With GGA-PBE, we obtain for Cs2RbSn3I9 (P-3m1) a conduction-band effective mass of 0.09 mₑ.
Calculations on CaH4Mg (P21/m, No. 11) with LDA yield a conduction-band effective mass of 0.72 mₑ.
With GGA-PBEsol, we obtain for Cd2Zn2Se3S (Fmm2) a conduction-band effective mass of 0.08 mₑ.
Calculations on BrCa4I3Si (P-43m, No. 215) with LDA yield a conduction-band effective mass of 0.20 mₑ.
Calculations on MoO8Pb2W (I-4, No. 82) with LAK yield a conduction-band effective mass of 1.22 mₑ.
With PBE+D3(BJ), we obtain for a 2D slab of ordered Sb2Se0.5Te2.5 (P2/m, No. 10) (1L nanosheet) a conduction-band effective mass of 0.10 mₑ.
Calculations on a sheet of WSSe (R3m) (1 layer) with LDA (remark: doubtful) yield a conduction-band effective mass of 0.64 mₑ.
With r²SCAN, we obtain for Al4As2PSb (R3m, No. 160) a conduction-band effective mass of 0.33 mₑ.